DFT results

Calculations on Cs$_{4}$Fe$_{2}$O$_{5}$ (C2/c, No. 15) with r²SCAN+U yield a maximum on-site magnetic moment of 3.61 Bohr magnetons, a saturation magnetisation μ_0M_s of 0.00 T and an E(lowest non-FM order) − E(FM) of -136 meV per magnetic atom.